| crystal | symmetry | functional | remark | result |
|---|---|---|---|---|
| Ca$_{2}$Zn$_{7}$Al | P$\bar{4}$m2, #115 | r2SCAN meta-GGA | - | 3d-projected electron count per Zn site in the occupied bands 10; occupied Zn 3d band center relative to the Fermi level -7.47 eV; 3p-projected electron count per Al site in the occupied bands 3.4; occupied Al 3p band center relative to the Fermi level -2.71 eV |
| DyFeGe$_{2}$ | P2$_{1}$/m, #11 | r2SCAN meta-GGA | metallic, and in good metals electrons carry most of the heat | ratio of bulk to shear moduli (K/G) 2.25; longitudinal acoustic velocity 4.27 km s⁻¹; transverse sound velocity 2.25 km s⁻¹; average sound velocity 2.52 km s⁻¹; characteristic Debye temperature Θ 286 K; minimum lattice thermal conductivity 0.71 W/mK |
| Ta3P6TeO24 | R3 | HSE06 hybrid DFT | - | max. abs. magnetic moment per Ta atom (within atomic spheres) 0.40 μB |
| AgAu2AlTe4 | I-42m | r2SCAN+rVV10 | - | plasma energy ħω_p 3.29 eV; rms electron group velocity at E$_{F}$ 4.65 ×10⁵ m/s; electrical resistivity times electron MFP 23.0 ×10⁻¹⁶ Ω m²; minimum plasma frequency 3.07 eV; ħω_p (max) 3.40 eV; product of bulk resistivity and mean free path (ρ$_{0λ}$) along the optimal axis 21.1 ×10⁻¹⁶ Ω m² |